Calculated properties

half-Heusler ScRhTe by r2SCAN+rVV10 → bulk modulus B$_{0}$ 125 GPa
HfSn$_{6}$Te$_{8}$ in R$\bar{3}$, No. 148 by r2SCAN+rVV10 → bulk modulus B$_{0}$ 19 GPa